Simulation summary

TaRu3Al2 in P4/mmm by HISS+SOC -> calculated energy band gap 0.00 eV
PbTi3O7 in P21/m by evGW0@PBEsol -> calculated energy band gap 4.42 eV
Ca2ZnNAs in P2_1/m, #11, (100) face, thickness t = 19.0 Å by HSE06 -> calculated energy band gap 1.21 eV
W2Mo2Ru10AgIr in Imm2, #44 by HISS -> calculated energy band gap 0.00 eV
Ta4Rh5In in P4/mmm, #123 by HSE12s -> calculated energy band gap 0.00 eV
Al2SbBi in I-42d, #122, (110) face, thickness t = 17.7 Å by r²SCAN+rVV10 -> calculated energy band gap 0.75 eV
SrMg2Rh in Cmcm, #63, (001) face, thickness t = 4.0 Å by HSE06 -> calculated energy band gap 0.00 eV
SnZnO2 in P-1, (001) surface, 22.2 Å film by HISS -> calculated energy band gap 2.76 eV
CsKAgSb in Ama2, #40, (110) face, thickness t = 12.8 Å by HSE06 (remark: doubtful: the gap is so narrow that the bands may be crossed or inverted) -> calculated energy band gap 0.10 eV
Ge2Si5 in C2/m, #12 by LAK -> calculated energy band gap 1.03 eV
ferruccite (NaBF4) in Cmcm by r²SCAN -> calculated energy band gap 9.20 eV
MgCu2Se2, thin (11-20)-oriented layer, ≈8-Å-thick layer with the outermost Se substituted by Te, indices in the ordered crystal's lattice basis by PBEsol -> calculated energy band gap 0.58 eV
Ti3VTe8 in R-3m, #166, 2D sheet, number of layers: 2 by HSE06+D3(BJ) -> calculated energy band gap 0.00 eV
In2TeS in R3m, #160, 2D sheet, number of layers: 2 by HSE06+D3 -> calculated energy band gap 1.26 eV
Pd4Au3In2 in C2/m, #12 by MVS -> calculated energy band gap 0.00 eV
Cs2PdAuO4 in Amm2, #38, (010) face, thickness t = 13.0 Å by r²SCAN -> calculated energy band gap 0.00 eV
Al2GaP2As in Imm2, #44 by HSE06@PBE -> calculated energy band gap 2.12 eV
Sr2PtZn in P21/m, (100) surface, 11.5 Å film by vdW-DF2 -> calculated energy band gap 0.00 eV
CaPtAl in Pnma, #62, (100) face, thickness t = 3.5 Å by HSE06 -> calculated energy band gap 0.00 eV
B5As3Sb2 in C2, #5, (100) face, thickness t = 15.7 Å by HSE06 -> calculated energy band gap 0.81 eV
Sn2SSe3 in Cm, sheet, 2 layers by HISS -> calculated energy band gap 1.69 eV
HfPtCuIn in F-43m, #216, (110) face, thickness t = 6.8 Å by HSE06 -> calculated energy band gap 0.00 eV
Gd2S3-type scandium(III) oxide, (100) face, thickness t = 5.6 Å by HSE06 -> calculated energy band gap 5.15 eV [experiment: bulk Sc2O3 (cubic, Ia-3): band gap = 6.0 eV]
TiPt2Zn2 in C2/m, #12 by PBEsol+DMFT -> calculated energy band gap 0.00 eV
Ni2Al3 in I4/mmm, #139 by r²SCAN+rVV10 -> calculated energy band gap 0.00 eV
CsTlCu2Cl4 in I222, #23, (010) face, thickness t = 11.9 Å by LDA -> calculated energy band gap 3.03 eV
RuWO5 in Pmma, #51, (110) face, thickness t = 6.7 Å by LDA -> calculated energy band gap 0.00 eV
LaGeI in P-3m1, #164, 2D sheet, 1 ML by LDA -> calculated energy band gap 0.00 eV
CoPt2 in I4/mmm, #139, (100) face, thickness t = 5.4 Å by HSE06 -> calculated energy band gap 0.00 eV
NbWMo2C2 in P2_1, #4, (001) face, thickness t = 18.2 Å by HSE06 -> calculated energy band gap 0.00 eV
Ta3Mo in P2_1/m, #11, (010) face, thickness t = 9.2 Å by BEEF-vdW -> calculated energy band gap 0.00 eV
layered perovskite NaLaTiO4, (100) face, thickness t = 3.7 Å by HSE06 -> calculated energy band gap 5.15 eV